Computed values

crystal  symmetry  theory  result
LaCo2Zn2  C2/m  r2SCAN+SOC  magnetic anisotropy constant 0.39 MJ/m³; magnetic anisotropy energy 0.11 meV per magnetic atom
tetragonal CoRh5Ir4  #123  r2SCAN+SOC  magnetic anisotropy constant 0.51 MJ/m³; magnetic anisotropy energy 0.44 meV per magnetic atom
Ti2V2Ni  I4/mmm  r2SCAN+SOC  magnetic anisotropy constant 0.016 MJ/m³; magnetic anisotropy energy 0.0034 meV per magnetic atom
cubic LiGdRhSb  #216  r2SCAN+SOC  magnetic anisotropy constant -0.56 MJ/m³; magnetic anisotropy energy -0.26 meV per magnetic atom
tetragonal YCoSi  #139  r2SCAN+SOC  magnetic anisotropy constant -0.10 MJ/m³; magnetic anisotropy energy -0.034 meV per magnetic atom
tetragonal Cr3Rh4Si  #139  r2SCAN+SOC  magnetic anisotropy constant -2.73 MJ/m³; magnetic anisotropy energy -0.61 meV per magnetic atom
hexagonal ZrCoSn  #189  r2SCAN+SOC  magnetic anisotropy constant -0.097 MJ/m³; magnetic anisotropy energy -0.048 meV per magnetic atom
orthorhombic VPd5  #38  r2SCAN+SOC  magnetic anisotropy constant 0.24 MJ/m³; magnetic anisotropy energy 0.13 meV per magnetic atom
triclinic C22H22MnN8O6S2  #2  r2SCAN+SOC  magnetic anisotropy constant 0.0016 MJ/m³; magnetic anisotropy energy 0.0064 meV per magnetic atom
tetragonal FePd6Au  #123  r2SCAN+SOC  magnetic anisotropy constant -0.37 MJ/m³; magnetic anisotropy energy -0.27 meV per magnetic atom
tetragonal MnPd2Ag  #123  r2SCAN+SOC  magnetic anisotropy constant -0.24 MJ/m³; magnetic anisotropy energy -0.093 meV per magnetic atom
orthorhombic V12FeSi3  #47  r2SCAN+SOC  magnetic anisotropy constant 0.026 MJ/m³; magnetic anisotropy energy 0.033 meV per magnetic atom
monoclinic Sc2Ti3Co2  #12  r2SCAN+SOC  magnetic anisotropy constant 0.056 MJ/m³; magnetic anisotropy energy 0.021 meV per magnetic atom
V3Co4Zn  P4/mmm  r2SCAN+SOC  magnetic anisotropy constant -0.052 MJ/m³; magnetic anisotropy energy -0.0077 meV per magnetic atom
tetragonal YMg6Ti  #123  r2SCAN+SOC  magnetic anisotropy constant 0.0018 MJ/m³; magnetic anisotropy energy 0.0021 meV per magnetic atom
tetragonal Co2MoAl  #123  r2SCAN+SOC  magnetic anisotropy constant 0.41 MJ/m³; magnetic anisotropy energy 0.063 meV per magnetic atom
tetragonal Ti5VMn4  #123  r2SCAN+SOC  magnetic anisotropy constant -0.30 MJ/m³; magnetic anisotropy energy -0.056 meV per magnetic atom
Hf2FeCo  P4/mmm  r2SCAN+SOC  magnetic anisotropy constant 0.16 MJ/m³; magnetic anisotropy energy 0.031 meV per magnetic atom
VF3  I41/a  r2SCAN+SOC  magnetic anisotropy constant -0.0073 MJ/m³; magnetic anisotropy energy -0.0032 meV per magnetic atom
tetragonal MnCoGa2  #139  r2SCAN+SOC  magnetic anisotropy constant -0.30 MJ/m³; magnetic anisotropy energy -0.049 meV per magnetic atom
rhombohedral CuNiSeS  #160  r2SCAN+SOC  magnetic anisotropy constant 0.34 MJ/m³; magnetic anisotropy energy 0.15 meV per magnetic atom
tetragonal Fe4Rh4Pt5  #87  r2SCAN+SOC  magnetic anisotropy constant -4.57 MJ/m³; magnetic anisotropy energy -1.3 meV per magnetic atom
trigonal CrSeS  #164  r2SCAN+SOC  magnetic anisotropy constant 0.21 MJ/m³; magnetic anisotropy energy 0.072 meV per magnetic atom
orthorhombic FeCoB2  #26  r2SCAN+SOC  magnetic anisotropy constant 0.068 MJ/m³; magnetic anisotropy energy 0.013 meV per magnetic atom
rhombohedral Na2CaMnF6  #146  r2SCAN+SOC  magnetic anisotropy constant -0.0029 MJ/m³; magnetic anisotropy energy -0.0025 meV per magnetic atom
cubic Ba2ZrTcO6  #225  r2SCAN+SOC  magnetic anisotropy constant 0.11 MJ/m³; magnetic anisotropy energy 0.099 meV per magnetic atom
orthorhombic V2Cr3Si3  #72  r2SCAN+SOC  magnetic anisotropy constant 0.12 MJ/m³; magnetic anisotropy energy 0.016 meV per magnetic atom
tetragonal Fe3Rh2Pd  #123  r2SCAN+SOC  magnetic anisotropy constant 0.42 MJ/m³; magnetic anisotropy energy 0.071 meV per magnetic atom; magnetic anisotropy field 0.60 T; magnetic hardness parameter 0.41; bound on the energy product 550 kJ/m³
MoCo2Pt  I-4m2  r2SCAN+SOC  magnetic anisotropy constant 0.081 MJ/m³; magnetic anisotropy energy 0.013 meV per magnetic atom
tetragonal CaCoGa  #129  r2SCAN+SOC  magnetic anisotropy constant -0.17 MJ/m³; magnetic anisotropy energy -0.063 meV per magnetic atom
tetragonal V2CoPd  #123  r2SCAN+SOC  magnetic anisotropy constant 0.079 MJ/m³; magnetic anisotropy energy 0.0085 meV per magnetic atom
orthorhombic HfTi4In  #65  r2SCAN+SOC  magnetic anisotropy constant 0.40 MJ/m³; magnetic anisotropy energy 0.070 meV per magnetic atom